## PbGe3Si2N8 (R3m)
HSE06 hybrid DFT results
calculated energy band gap: 3.0 eV